Computed values

| crystal | space group | theory | computed band gap [eV] |
|---|---|---|---|
| tetragonal ordered Cd0.5Zn0.5S | P-4m2 | GLLB-SC | 2.6 |